Simulation summary

r2SCAN predicts that Mn2Fe5Al (space group I4/mmm) has a mass per unit volume of 6.94 g cm⁻³, an E_hull (compound itself excluded from the hull) of 59 meV/atom, a cohesive energy (E_coh) of 4.22 eV/atom and a density of states at the Fermi level of 0.40 per eV per atom.
r2SCAN gives strontium oxyorthosilicate (space group I4/mcm, #140) a mass per unit volume of 4.83 g cm⁻³, an E_hull (compound itself excluded from the hull) of 11 meV/atom and a cohesive energy (E_coh) of 5.91 eV/atom.